{"compound": "SnGe7", "space_group": "P63mc", "method": "r2SCAN", "net spin moment [μ_B/atom]": 0.0}
{"compound": "cubic silver(I) tungstate", "method": "r2SCAN", "net spin moment [μ_B/atom]": 0.0}
{"compound": "tetragonal Sc9Co4Ga2Ge (scandium cobalt gallium germanide)", "space_group": "P4/mmm", "method": "r2SCAN", "remark": "the magnetic order is undecided", "net spin moment [μ_B/atom]": 0.3}
{"compound": "monoclinic Cd2Sn2Sb3As", "space_group": "C2", "method": "r2SCAN+rVV10", "net spin moment [μ_B/atom]": 0.0}